Relaxed structures from a DFT study of Mn on In's site at the P core of the 30° Shockley partial in InP (F-43m)

They can include metastable forms and reference structures, such as a clean host or a free molecule. Learned potentials proposed many of the starting structures, and made any amorphous part.

The defect in the dipole's cell (In287MnP288, net moment 6 μB), relaxed in r2SCAN:
576
Lattice="22.3452 -20.4671 0.9988 21.172 20.4671 -0.9253 0 0 16.707" pbc="T T T"
P 13.006 9.782 -0.408
In 27.543 7.225 -0.252
P 27.513 9.778 -0.254
In 15.432 10.624 -0.281
In 29.908 10.65 -0.339
P 15.467 13.191 -0.256
P 17.889 6.379 -0.231
P 25.14 6.374 -0.193
In 20.304 7.22 -0.193
P 20.283 9.778 -0.209
In 22.695 10.626 -0.203
P 22.701 13.183 -0.163
In 17.892 14.038 -0.177
In 25.108 14.037 -0.197
In 25.208 3.82 -0.131
P 17.966 16.599 -0.085
P 25.134 16.59 -0.113
In 20.393 17.468 -0.06
In 15.785 0.41 0.027
In 22.932 0.413 0.027
In 27.993 -2.986 0.241
In 13.55 -2.991 0.299
P 30.528 -7.234 0.393
P 32.973 -3.748 0.376
In 11.176 -6.546 0.486
In 32.948 -6.336 0.486
P 11.231 -4.039 0.498
P 8.739 -7.28 0.624
In 6.354 -3.003 0.741
In 35.415 -2.947 0.84
P 6.395 -0.445 0.88
In 4.068 0.468 0.995
P 42.954 -0.439 1.093
In 40.562 0.427 1.153
P 4.411 3.003 1.244
P 35.629 -0.404 1.263
In 6.872 3.823 1.299
P 6.925 6.383 1.42
In 35.943 3.905 1.513
P 35.972 6.449 1.555
In 9.368 7.188 1.605
P 9.975 -0.637 1.654
P 11.889 2.911 1.704
P 33.535 3.138 1.706
In 31.142 7.294 1.704
P 31.132 9.835 1.732
In 11.795 10.66 1.661
In 14.294 3.812 1.828
P 14.242 6.376 1.757
P 28.761 6.391 1.831
In 16.663 7.221 1.845
P 16.653 9.783 1.819
In 26.309 10.628 1.841
P 19.176 2.973 1.948
In 28.813 3.835 1.895
P 21.521 6.374 1.903
In 23.93 7.222 1.895
P 23.903 9.778 1.883
In 19.072 10.628 1.878
P 19.093 13.189 1.915
P 26.306 13.182 1.877
In 21.509 14.043 1.933
P 31.288 -0.454 2.026
P 26.423 2.969 1.962
In 21.585 3.818 1.969
P 21.569 16.602 2.026
In 23.983 17.469 2
P 24.174 -0.443 2.114
In 12.266 0.392 2.103
In 19.33 0.423 2.13
In 26.568 0.416 2.081
In 21.942 -16.618 2.245
P 16.933 -0.428 2.172
P 19.53 -17.482 2.29
P 22.007 -14.06 2.333
In 24.427 -13.212 2.339
In 21.993 -6.391 2.339
P 21.927 -3.836 2.263
In 17.094 -2.976 2.3
In 24.338 -2.995 2.273
In 33.53 0.669 2.263
In 17.207 -13.182 2.394
P 24.446 -10.652 2.371
P 17.202 -10.632 2.425
In 19.612 -9.788 2.374
In 26.869 -9.811 2.416
P 19.582 -7.235 2.357
P 26.857 -7.249 2.386
In 14.751 -6.395 2.448
P 14.705 -3.846 2.408
P 29.234 -3.84 2.362
In 31.656 -2.972 2.408
In 29.279 -6.403 2.461
In 9.966 -3.096 2.482
P 31.728 -10.696 2.559
In 12.375 -9.808 2.566
P 12.355 -7.263 2.609
P 34.164 -7.226 2.6
In 7.534 -6.434 2.72
In 36.599 -6.41 2.822
P 7.561 -3.887 2.781
In 7.838 0.417 2.811
P 36.661 -3.845 2.91
In 39.11 -3.015 3.01
P 2.972 -0.438 3.101
P 39.371 -0.462 3.229
In 0.586 0.435 3.156
In 36.996 0.392 3.325
P 8.136 2.924 3.379
P 37.108 2.968 3.563
In 10.6 3.712 3.731
P 10.585 6.301 3.723
In 34.776 7.281 3.662
In 32.36 4.001 3.81
P 32.346 6.522 3.797
In 13.001 7.202 3.828
P 13.006 9.781 3.77
In 29.926 10.661 3.834
P 17.885 6.372 3.948
In 27.551 7.241 3.922
P 27.525 9.794 3.921
In 15.43 10.629 3.898
P 15.457 13.197 3.923
P 15.522 2.967 3.962
P 30.027 2.976 3.972
In 17.945 3.812 4.023
In 25.21 3.823 4.043
P 25.15 6.379 3.981
In 20.302 7.219 3.985
P 20.286 9.779 3.967
In 22.699 10.632 3.975
P 22.716 13.192 4.012
In 17.883 14.037 4.006
In 25.126 14.053 3.979
In 30.103 0.404 4.131
P 22.812 2.969 4.065
P 17.946 16.597 4.106
P 25.193 16.614 4.062
In 20.37 17.462 4.123
P 27.729 -0.455 4.207
P 20.58 -0.437 4.205
In 15.657 0.419 4.23
In 22.971 0.418 4.194
P 23.131 -17.474 4.332
In 25.557 -16.614 4.338
In 20.716 -2.987 4.347
In 18.332 -16.619 4.39
P 25.63 -14.057 4.432
In 20.802 -13.204 4.427
P 23.207 -7.242 4.436
In 18.377 -6.39 4.449
P 18.318 -3.839 4.38
P 25.563 -3.848 4.381
In 27.98 -3.001 4.424
P 13.221 -0.433 4.36
P 18.391 -14.059 4.47
In 28.059 -13.216 4.498
P 28.091 -10.651 4.516
P 20.813 -10.646 4.461
In 16.003 -9.792 4.526
In 23.229 -9.8 4.456
P 15.975 -7.245 4.519
In 25.626 -6.405 4.463
In 13.479 -2.979 4.475
P 13.602 -10.649 4.622
In 30.521 -9.809 4.626
P 30.531 -7.231 4.569
P 32.987 -3.745 4.552
In 11.117 -6.351 4.674
In 32.952 -6.334 4.661
P 11.06 -3.766 4.695
P 8.735 -7.256 4.8
In 6.44 -2.998 4.91
In 35.45 -2.989 5.005
P 6.736 -0.439 5.005
In 4.296 0.426 5.137
In 33.567 0.662 5.201
P 42.882 -0.445 5.288
P 35.811 -0.469 5.437
In 40.498 0.431 5.362
P 4.447 2.982 5.41
In 6.891 3.811 5.462
P 6.934 6.376 5.583
In 35.963 3.908 5.666
P 35.978 6.451 5.738
In 9.369 7.196 5.782
In 11.796 10.663 5.838
P 11.84 2.885 5.922
P 33.567 3.114 5.859
P 14.229 6.356 5.941
In 31.137 7.303 5.907
P 31.13 9.842 5.916
In 14.272 3.787 6.027
In 28.804 3.84 6.042
P 28.756 6.395 6.006
In 16.654 7.211 6.023
P 16.649 9.775 5.994
In 26.309 10.624 6.018
P 19.188 2.975 6.125
P 26.416 2.969 6.137
In 21.596 3.82 6.145
P 21.525 6.375 6.078
In 23.934 7.222 6.069
P 23.903 9.777 6.059
In 19.07 10.623 6.053
P 19.096 13.184 6.088
P 26.301 13.177 6.06
In 21.512 14.042 6.105
P 31.457 -0.394 6.198
P 21.577 16.602 6.191
In 23.989 17.478 6.159
P 16.969 -0.436 6.28
P 24.154 -0.445 6.308
In 19.36 0.424 6.269
In 26.541 0.417 6.287
In 21.93 -16.614 6.426
P 19.516 -17.479 6.47
P 22.002 -14.056 6.51
In 24.419 -13.2 6.517
P 24.446 -10.642 6.547
P 19.581 -7.235 6.543
In 21.992 -6.392 6.522
P 14.709 -3.854 6.537
P 21.925 -3.838 6.451
P 29.257 -3.82 6.535
In 17.1 -2.986 6.455
In 24.335 -2.996 6.455
In 17.212 -13.181 6.572
P 17.203 -10.631 6.612
In 19.613 -9.788 6.556
In 26.871 -9.802 6.596
P 26.865 -7.239 6.563
In 14.759 -6.404 6.607
In 29.289 -6.388 6.637
In 31.678 -2.93 6.578
In 12.112 0.4 6.56
P 31.729 -10.691 6.734
In 12.376 -9.816 6.704
P 12.361 -7.272 6.702
P 34.162 -7.224 6.778
In 7.531 -6.447 6.909
In 9.934 -3.098 6.925
In 36.596 -6.407 7.01
P 7.532 -3.902 7.002
P 36.647 -3.842 7.114
In 39.09 -2.997 7.199
P 3.006 -0.427 7.193
In 7.688 0.444 7.238
In 0.613 0.436 7.276
P 39.295 -0.439 7.444
In 36.909 0.467 7.572
P 8.095 2.965 7.581
P 9.94 -0.626 7.749
P 37.099 3.015 7.752
In 34.763 7.293 7.839
P 10.575 6.318 7.904
P 13.006 9.785 7.946
In 10.572 3.734 7.951
In 32.358 3.906 7.961
P 32.356 6.457 7.966
In 12.997 7.208 8.009
In 29.909 10.649 8.016
P 15.554 2.973 8.139
P 29.999 3.003 8.14
P 17.893 6.386 8.124
In 27.544 7.225 8.102
P 20.285 9.782 8.145
P 27.514 9.779 8.1
In 15.434 10.626 8.075
P 15.467 13.192 8.098
In 30.183 0.462 8.244
P 22.809 2.967 8.246
In 17.963 3.832 8.197
In 25.21 3.821 8.223
P 25.141 6.375 8.161
In 20.31 7.225 8.162
In 22.698 10.628 8.152
P 22.702 13.185 8.19
In 17.893 14.039 8.178
In 25.109 14.038 8.158
P 25.135 16.592 8.241
P 17.966 16.6 8.269
In 20.393 17.468 8.295
P 20.536 -0.431 8.396
P 27.796 -0.436 8.362
In 15.858 0.437 8.389
In 22.936 0.413 8.381
P 23.141 -17.475 8.498
In 25.568 -16.616 8.498
In 20.699 -2.983 8.526
P 13.521 -0.476 8.496
In 18.337 -16.612 8.575
P 18.395 -14.055 8.65
P 25.633 -14.058 8.598
In 20.805 -13.202 8.608
P 20.82 -10.645 8.639
In 23.234 -9.797 8.636
P 23.216 -7.24 8.613
In 18.362 -6.384 8.629
In 25.633 -6.398 8.639
P 18.294 -3.83 8.561
P 25.577 -3.839 8.556
In 27.994 -2.985 8.594
In 28.065 -13.227 8.668
P 28.092 -10.659 8.691
In 15.986 -9.784 8.705
P 15.953 -7.231 8.705
P 30.528 -7.232 8.745
P 32.973 -3.748 8.73
In 13.555 -3.027 8.654
P 13.575 -10.622 8.802
In 30.519 -9.809 8.803
In 11.181 -6.558 8.843
In 32.948 -6.335 8.839
P 11.23 -4.046 8.858
P 8.74 -7.28 8.978
In 6.355 -3.003 9.099
In 35.415 -2.948 9.194
P 6.402 -0.441 9.239
P 42.955 -0.439 9.449
In 4.069 0.468 9.351
In 40.562 0.427 9.508
P 35.629 -0.404 9.616
P 4.412 3.004 9.598
In 6.871 3.827 9.666
P 6.924 6.387 9.773
In 35.944 3.906 9.866
P 35.972 6.449 9.91
P 9.993 -0.631 9.992
In 9.365 7.201 9.969
In 11.796 10.663 10.017
P 11.89 2.911 10.075
P 33.535 3.138 10.06
P 14.243 6.378 10.115
In 31.143 7.296 10.058
P 31.133 9.837 10.087
In 14.296 3.815 10.199
In 28.813 3.836 10.249
P 28.761 6.392 10.185
In 16.664 7.223 10.203
In 23.932 7.224 10.25
P 16.654 9.785 10.174
P 23.905 9.78 10.238
In 19.073 10.63 10.232
In 26.312 10.631 10.196
P 26.309 13.185 10.231
P 19.181 2.976 10.308
P 26.423 2.97 10.316
In 21.589 3.821 10.324
P 21.524 6.377 10.258
P 19.094 13.19 10.269
In 21.51 14.044 10.288
P 31.288 -0.454 10.379
In 26.569 0.417 10.435
P 21.57 16.603 10.379
In 23.984 17.47 10.356
P 16.945 -0.422 10.543
P 24.175 -0.443 10.469
In 12.277 0.397 10.535
In 19.34 0.426 10.491
P 19.53 -17.482 10.644
In 21.942 -16.618 10.599
P 21.928 -3.836 10.619
In 24.338 -2.994 10.627
In 33.531 0.669 10.615
P 22.007 -14.06 10.687
In 17.207 -13.182 10.748
In 24.426 -13.211 10.694
P 24.446 -10.651 10.725
In 19.612 -9.788 10.729
P 19.583 -7.235 10.712
P 26.857 -7.249 10.74
In 21.994 -6.39 10.694
P 29.234 -3.839 10.715
In 17.096 -2.973 10.653
P 17.203 -10.632 10.78
In 26.869 -9.811 10.771
In 14.751 -6.386 10.807
In 29.279 -6.402 10.815
P 14.703 -3.835 10.776
In 9.974 -3.091 10.847
In 31.656 -2.972 10.762
P 31.727 -10.687 10.912
In 12.376 -9.804 10.923
P 12.356 -7.259 10.971
P 34.164 -7.224 10.954
In 7.538 -6.43 11.076
P 7.567 -3.882 11.135
In 36.599 -6.409 11.176
In 7.844 0.433 11.168
P 36.661 -3.844 11.263
In 39.11 -3.014 11.364
P 2.976 -0.438 11.457
In 0.589 0.435 11.511
P 39.37 -0.462 11.583
In 36.995 0.393 11.678
P 8.152 2.935 11.73
P 37.108 2.968 11.916
In 34.776 7.282 12.016
In 10.628 3.719 12.134
P 10.585 6.31 12.073
P 13.007 9.784 12.124
In 32.36 4.002 12.163
P 32.346 6.522 12.151
In 13 7.205 12.188
In 29.927 10.668 12.189
P 15.52 2.967 12.322
P 30.027 2.976 12.326
P 17.886 6.373 12.303
P 25.151 6.38 12.335
In 20.301 7.22 12.34
In 27.552 7.243 12.276
P 20.287 9.78 12.322
P 27.527 9.797 12.275
In 15.431 10.631 12.253
In 22.7 10.634 12.329
P 15.457 13.198 12.277
In 25.128 14.055 12.334
P 22.813 2.97 12.42
In 17.937 3.812 12.38
In 25.211 3.825 12.397
P 22.718 13.193 12.366
In 17.884 14.037 12.36
P 25.197 16.615 12.415
In 22.972 0.419 12.55
In 30.104 0.405 12.485
P 17.947 16.598 12.46
In 20.37 17.462 12.476
P 27.73 -0.455 12.561
P 20.581 -0.435 12.566
In 15.619 0.413 12.589
P 23.132 -17.474 12.685
In 18.332 -16.619 12.743
In 25.557 -16.615 12.693
P 18.315 -3.836 12.735
P 25.564 -3.848 12.735
In 20.714 -2.986 12.702
P 18.392 -14.06 12.824
P 25.631 -14.057 12.786
In 20.803 -13.204 12.781
P 20.814 -10.646 12.815
In 23.229 -9.8 12.81
P 23.208 -7.242 12.79
In 18.375 -6.386 12.803
In 25.627 -6.405 12.817
In 27.98 -3.001 12.778
In 13.474 -2.912 12.835
P 13.186 -0.376 12.797
In 28.061 -13.217 12.856
P 28.092 -10.651 12.871
In 16.003 -9.788 12.879
P 15.974 -7.241 12.875
P 30.531 -7.229 12.923
P 32.987 -3.744 12.905
P 13.603 -10.648 12.977
In 30.52 -9.807 12.983
In 11.117 -6.329 13.033
In 32.952 -6.334 13.015
P 11.064 -3.746 13.06
P 8.739 -7.25 13.155
In 6.446 -2.994 13.268
In 35.45 -2.989 13.359
P 6.747 -0.438 13.359
In 4.306 0.427 13.493
P 42.882 -0.445 13.641
In 33.566 0.662 13.556
In 40.498 0.432 13.715
P 35.81 -0.468 13.79
P 4.449 2.982 13.762
In 6.897 3.801 13.819
P 6.938 6.371 13.937
In 35.963 3.908 14.019
P 35.978 6.45 14.091
In 9.374 7.194 14.137
P 11.83 2.779 14.245
P 33.567 3.114 14.212
In 11.796 10.663 14.192
P 14.225 6.34 14.293
In 31.137 7.305 14.26
P 16.648 9.77 14.347
P 31.13 9.843 14.269
In 14.212 3.758 14.374
In 28.804 3.841 14.395
P 21.525 6.375 14.432
P 28.756 6.396 14.359
In 16.644 7.203 14.377
In 23.933 7.223 14.422
P 23.904 9.778 14.413
In 19.068 10.62 14.407
In 26.311 10.628 14.371
P 19.096 13.182 14.441
P 26.306 13.181 14.414
P 19.185 2.974 14.479
P 26.416 2.97 14.491
In 21.591 3.819 14.499
In 21.511 14.042 14.459
P 21.577 16.601 14.544
In 23.991 17.477 14.512
P 16.955 -0.432 14.635
P 31.456 -0.394 14.552
In 19.343 0.422 14.624
In 26.541 0.417 14.641
P 24.154 -0.445 14.663
P 19.516 -17.479 14.823
In 21.93 -16.614 14.779
P 21.924 -3.838 14.804
In 17.087 -2.979 14.808
In 24.334 -2.996 14.809
P 22.002 -14.056 14.864
In 17.212 -13.181 14.925
In 24.42 -13.201 14.871
P 24.447 -10.642 14.901
In 19.613 -9.787 14.909
P 19.58 -7.234 14.897
P 26.865 -7.239 14.917
In 21.991 -6.392 14.875
P 14.698 -3.844 14.887
P 29.257 -3.821 14.889
In 31.678 -2.93 14.932
Mn 12.058 0.389 14.905
P 17.203 -10.631 14.964
In 26.871 -9.803 14.951
In 14.755 -6.389 14.958
In 29.289 -6.388 14.992
P 31.729 -10.692 15.088
In 12.375 -9.81 15.057
P 12.359 -7.267 15.055
P 34.162 -7.224 15.132
In 7.535 -6.434 15.263
In 9.938 -3.03 15.29
In 36.596 -6.407 15.364
P 7.546 -3.891 15.358
P 36.647 -3.842 15.468
P 3.007 -0.428 15.543
In 39.09 -2.996 15.552
In 0.614 0.436 15.628
In 7.725 0.415 15.601
P 39.294 -0.439 15.797
In 36.908 0.467 15.926
P 8.094 2.951 15.932
P 10.005 -0.568 16.117
P 37.098 3.015 16.105
In 10.588 3.702 16.242
In 34.763 7.293 16.191
In 32.358 3.906 16.314
P 10.578 6.3 16.252
P 32.356 6.456 16.318
In 12.993 7.202 16.353
P 15.538 2.959 16.479
P 29.998 3.003 16.494
In 17.942 3.821 16.545
In 30.183 0.462 16.598
P 22.807 2.966 16.599
P 13.441 -0.472 16.745
P 20.532 -0.432 16.747
P 27.796 -0.436 16.716
P 23.141 -17.475 16.851
In 18.337 -16.612 16.928
In 25.569 -16.617 16.85
P 18.289 -3.829 16.912
P 25.577 -3.839 16.909
In 20.694 -2.983 16.878
P 18.394 -14.055 17.003
P 25.635 -14.059 16.951
In 20.805 -13.202 16.961
In 28.068 -13.231 17.018
P 28.093 -10.661 17.044
P 20.819 -10.645 16.992
In 23.234 -9.797 16.989
P 23.215 -7.24 16.966
In 18.36 -6.382 16.981
In 25.633 -6.398 16.993
In 15.986 -9.783 17.056
P 15.952 -7.231 17.052
P 13.575 -10.623 17.153
In 30.52 -9.812 17.157
